Simulation summary

Formula  Space group  Case  Theory  Result
GeSiC  I$\bar{4}$m2  +3% biaxial strain in the (001) plane  GFN1-xTB (tight binding)  V/N 15.5 Å3/atom
NpCo2Ge2  I4/mmm  -  r²SCAN  density of states within about 0.2 eV of the Fermi energy 1.311 states/eV per atom; spin polarization P close to the Fermi level 62.58 %; maximum atom-resolved spin moment 3.465 μ_B
CaCuTiH$_{6}$  F$\bar{4}$3m  -  PBEsol  density 2.747 g/cc; mean nearest-neighbour distance 1.854 Å; a 7.249 Å; ⟨d⟩ from the Ca site to its 12 NNs 2.564 Å
KTiTe$_{2}$  R3m  on the lattice of KZrTe2  PBEsol  incompressibility 27 GPa